Within B3LYP-D4/C-PCM, the first intermediate of Si–Ge bond scission in SiF3-GeH3 (SiGe cluster model) by HF in water (3 further explicit waters, etchant at 1 mol/L, associative path; at this point: adduct) is found to have a Si(central)–Ge(leaving) bond length of 2.390 Å. the first transition state in the aqueous oxidation of the Si-Ge bond of SiH2(OH)-Ge(GeH3)3 (a cluster model of SiGe) by H2O2 (3 further explicit waters, etchant at 1 mol/L, multistep oxidation; at this point: Si-O forms and 2 H transfers) was studied in B3LYP-D4/C-PCM, where its Si(central)–Ge(leaving) bond length equals 2.444 Å, its magnitude of the imaginary frequency ν‡ equals 564 cm-1, its d(Si–O) of the forming bond equals 1.905 Å and its bond angle between the attacking and departing groups equals 82 deg. Within B3LYP-D4/C-PCM, the second intermediate in the aqueous cleavage of the Si-Ge bond of Si(GeH3)(OH)2-GeH3 (a cluster model of SiGe) by HF with acetic acid (3 further explicit waters, etchant at 1 mol/L, its parts already together, associative path; at this point: with the bond broken and a new group on the center) is found to have a Si(central)–Ge(leaving) bond length of 4.321 Å, a new Si–F bond length of 1.625 Å and a ∠(new ligand–central atom–leaving group) of 131 deg. the initial intermediate in aqueous-phase Si–Ge bond breaking by HF2⁻ in the SiH2(OH)–Ge(SiH3)3 cluster model of SiGe (3 further explicit waters, etchant at 1 mol/L, associative path; at this point: adduct) was studied in B3LYP-D4/C-PCM, where its Si(central)–Ge(leaving) bond length equals 2.419 Å, its new Si–F bond length equals 1.827 Å and its ∠(new ligand–central atom–leaving group) equals 89 deg. Within B3LYP-D4/C-PCM, the first intermediate of Si–Ge bond scission in SiH(GeH3)(OH)-GeH3 (SiGe cluster model) by HF in water (3 further explicit waters, etchant at 1 mol/L, associative path; at this point: adduct) is found to have a Si(central)–Ge(leaving) bond length of 2.544 Å, a new Si–F bond length of 1.788 Å and a ∠(new ligand–central atom–leaving group) of 177 deg. the first transition state in the aqueous oxidation of the Si-Ge bond of SiH2(OH)-Ge(SiH3)3 (a cluster model of SiGe) by HO2⁻ (3 further explicit waters, etchant at 1 mol/L, multistep oxidation; at this point: Si-O forms) was studied in B3LYP-D4/C-PCM, where its Si(central)–Ge(leaving) bond length equals 2.390 Å, its magnitude of the imaginary frequency ν‡ equals 89 cm-1, its d(Si–O) of the forming bond equals 2.441 Å and its bond angle between the attacking and departing groups equals 85 deg. Within B3LYP-D4/C-PCM, the second transition state in the aqueous cleavage of the Si-Ge bond of SiH2(GeH3)-GeH3 (a cluster model of SiGe) by HF with acetic acid (3 further explicit waters, etchant at 1 mol/L, its parts already together, associative path; at this point: Si-Ge breaks) is found to have a Si(central)–Ge(leaving) bond length of 3.614 Å and a magnitude of the imaginary frequency ν‡ of 98 cm-1. Within B3LYP-D4/C-PCM, the first intermediate of Si–Ge bond scission in SiH2(OH)-GeH3 (SiGe cluster model) by HF in water (3 further explicit waters, etchant at 1 mol/L, associative path; at this point: adduct) is found to have a Si(central)–Ge(leaving) bond length of 2.410 Å, a new Si–F bond length of 1.867 Å and a ∠(new ligand–central atom–leaving group) of 86 deg.